Computed values

crystal & symmetry & functional & remark & mixing energy relative to Cs2Sn2Cl5I and Cs2Sn2Br5I in the Amm2 structure [meV/atom] \\
\hline
Cs2Sn2Br3Cl2I & Amm2 & WC & doubtful: it includes the strain energy of another functional's geometry & 2.280 \\